compound & case & functional & remark & atoms-in-molecules (AIM) charge on the P undergoing attack [e] & net atomic charge of the leaving O from Bader analysis [e] & Bader charge of the chlorine from the molecule [e] & Bader effective charge of the H atom that undergoes transfer [e] \\
\hline
P2O5-SiO2 glass with an atomic ratio Si:P of 8:1 (model composition Si$_{32}$P$_{4}$O$_{74}$) & reaction P-O + HCl → P-Cl + H-O of one molecule with one P-O bond, at one 1.58 Å bond picked for a low product, with the attacked P bonded to 4 O, and the leaving O to 1 P and 1 Si at an angle of 143° to the bond, with the molecule beside it, before it reacts & r2SCAN+rVV10 & the glass is a bond-switching model & 3.79 & -1.60 & -0.53 & 0.48 \\